## tetragonal PbPd₂Sc₂ in No. 127, +1.5% biaxial strain in the (110) plane
PBEsol results
near-Fermi-level density of states (DOS, window half-width ≈ 0.2 eV): 0.551 states/eV per atom
mean in-plane stress σ_∥ (positive = tensile): 2.168 GPa

## UPtSn in P-62m
HSE06 results
magnetic moment per atom: 1.0 μB per atom

## tetragonal Ni₂LaS₄ in No. 88
PBEsol results
E_f: -0.9 eV atom⁻¹

## tetragonal InNi₄Y₂Si₃ in No. 115
PBEsol results
reflectivity at 589 nm: 47.52 %
n(589 nm): 2.571
Im(ñ) at 589 nm: 2.616
n(193 nm): 1.686
Im(ñ) at 193 nm: 2.319